CdTh(AsO4)2 [I-4m2] was studied in HSE06, where its calculated minimum direct band gap equals 5.13 eV, its calculated fundamental gap including spin–orbit effects equals 5.07 eV and its calculated spin-orbit-corrected direct band-gap energy equals 5.14 eV. RbBeVSe3 [Cmcm] was studied in HSE06, where its calculated minimum direct band gap equals 1.23 eV. CdSn2O2Br2 [C2/m] was studied in HSE06, where its calculated minimum direct band gap equals 2.88 eV, its calculated fundamental gap including spin–orbit effects equals 2.76 eV and its calculated spin-orbit-corrected direct band-gap energy equals 2.87 eV. Within HSE06, Zr2ON2 [P1] is found to have a calculated minimum direct band gap of 2.93 eV and a calculated fundamental gap including spin–orbit effects of 2.83 eV.